WC gives MoPt2Ag (space group P4/mmm) a N(E) within ~0.2 eV of E_F of 0.565 states/eV per atom and an avg. Fermi velocity v_F of 5.388 10⁵ m/s.
DFT-LDA predicts that a Ti2Pt2Pd(100) slab (space group P4/mbm) (10.9 Å film) has a N(E) within ~0.2 eV of E_F of 1.103 states/eV per atom.
r²SCAN predicts that a WRhPt(100) slab (space group I4mm) (4.1 Å film) has a N(E) within ~0.2 eV of E_F of 0.846 states/eV per atom.
r²SCAN gives the (100) surface of BaZn3Ga (space group I4mm) (6.7 Å film) (remark: doubtful) a N(E) within ~0.2 eV of E_F of 0.610 states/eV per atom.
OFR2 predicts that CrRu5Si4 (space group P4/mmm) (remark: not the ground state) has a N(E) within ~0.2 eV of E_F of 0.318 states/eV per atom and a largest single-site spin moment (m_max) of 2.459 μB.
GGA-PBEsol predicts that Mg3Sc4Ru (space group P4/mmm) has a N(E) within ~0.2 eV of E_F of 0.801 states/eV per atom, a VRH shear modulus G of 34.42 GPa, a VRH-averaged elastic modulus E of 86.95 GPa, a C11 of 135.0 GPa, a C12 of 24.93 GPa and a C13 of 47.84 GPa.
GGA-PBEsol predicts that a Sr4CaZn(101) slab (space group P4/mmm) (11.5 Å film) has a N(E) within ~0.2 eV of E_F of 1.430 states/eV per atom.
HISS+SOC predicts that a LaPdAuSn2(010) slab (space group P21/m) (9.2 Å film) has a N(E) within ~0.2 eV of E_F of 0.434 states/eV per atom.
GGA-PBEsol gives a (101) slab of TaAs2 (tantalum diarsenide) (space group I4/mmm) (9.5 Å film) (remark: doubtful) a N(E) within ~0.2 eV of E_F of 0.479 states/eV per atom.
r²SCAN predicts that a La2Pd6B(0001) slab (space group P-3m1) (21.2 Å film) has a N(E) within ~0.2 eV of E_F of 0.337 states/eV per atom.
r²SCAN gives a Zr2TiN(100) slab (space group Immm) (4.9 Å film) a N(E) within ~0.2 eV of E_F of 0.761 states/eV per atom.
r2SCAN+SOC gives a Hf2ZnN(11-20) slab (space group R-3m) (9.6 Å film) a N(E) within ~0.2 eV of E_F of 0.458 states/eV per atom.
r²SCAN gives Sr3Al2Ge2 (space group Immm) a N(E) within ~0.2 eV of E_F of 0.254 states/eV per atom.
GGA-PBEsol gives BaFeRhAs2 (space group I-4m2) a N(E) within ~0.2 eV of E_F of 0.543 states/eV per atom, a VRH shear modulus G of 46.77 GPa, a VRH-averaged elastic modulus E of 118.8 GPa, a C11 of 167.1 GPa, a C12 of 60.88 GPa and a C13 of 58.75 GPa.
r2SCAN+D4+SOC predicts that a Bi5Se8(001) slab (space group F-43m) (17.9 Å film) has a N(E) within ~0.2 eV of E_F of 0.370 states/eV per atom.
r²SCAN gives rutile-type iridium(IV) oxide a N(E) within ~0.2 eV of E_F of 0.469 states/eV per atom.
rev-vdW-DF2 gives a MoZn3(111) slab (space group Pm-3m) (8.8 Å film) a N(E) within ~0.2 eV of E_F of 0.646 states/eV per atom.
HSEsol predicts that the (10-11) surface of hcp Ru (space group P63/mmc) (8.2 Å film) has a N(E) within ~0.2 eV of E_F of 0.872 states/eV per atom.
GGA-PBEsol predicts that a (001) surface slab of Ti5WRu6 (about 13 Å thick ({110} on the underlying cubic axes), with Ir for the outermost Ru) has a N(E) within ~0.2 eV of E_F of 0.474 states/eV per atom.
SG4 predicts that a TaRh4Al5(110) slab (space group P4/mmm) (4.2 Å film) (remark: doubtful) has a N(E) within ~0.2 eV of E_F of 0.515 states/eV per atom.
HSE predicts that a La6Ru2Zn(010) slab (space group C2/m) (7.8 Å film) has a N(E) within ~0.2 eV of E_F of 0.768 states/eV per atom.
GGA-PBEsol gives the (100) surface of MnNiCu2 (space group I4/mmm) (5.3 Å film) a N(E) within ~0.2 eV of E_F of 0.758 states/eV per atom, a spin polarisation near the Fermi level of -25.49 % and a largest single-site spin moment (m_max) of 3.906 μB.
HSE predicts that the (001) surface of Pb8Te (space group I4/mmm) (10.0 Å film) has a N(E) within ~0.2 eV of E_F of 0.416 states/eV per atom.
GGA-PBEsol predicts that the (010) surface of Pd3Te2 (space group Ibam) (5.5 Å film) has a N(E) within ~0.2 eV of E_F of 0.615 states/eV per atom.
TM gives a Pt5Sn(010) slab (space group Cmmm) (11.9 Å film) a N(E) within ~0.2 eV of E_F of 0.824 states/eV per atom.
HSE predicts that a TiV2Ir(110) slab (space group Ama2) (7.8 Å film) has a N(E) within ~0.2 eV of E_F of 0.650 states/eV per atom.
rev-vdW-DF2 predicts that the (001) surface of Ta4Nb (space group I4/m) (11.5 Å film) has a N(E) within ~0.2 eV of E_F of 1.099 states/eV per atom.
HSE gives a (10-10) slab of Po (polonium) (space group R-3m) (6.9 Å film) a N(E) within ~0.2 eV of E_F of 0.281 states/eV per atom.
DFT-LDA gives Pu3Ga (space group Pm-3m) (remark: not the ground state) a N(E) within ~0.2 eV of E_F of 3.342 states/eV per atom, an avg. Fermi velocity v_F of 1.213 10⁵ m/s, a spin polarisation near the Fermi level of 59.16 % and a largest single-site spin moment (m_max) of 4.748 μB.
r2SCAN+rVV10 gives a Sc3Ni2Ga(101) slab (space group P4/mmm) (12.0 Å film) a N(E) within ~0.2 eV of E_F of 0.586 states/eV per atom.
EV93 gives CrIr5 (space group P4/mmm) a N(E) within ~0.2 eV of E_F of 0.934 states/eV per atom.
HSE gives HfZrCu3 (space group Cmcm) a N(E) within ~0.2 eV of E_F of 0.517 states/eV per atom.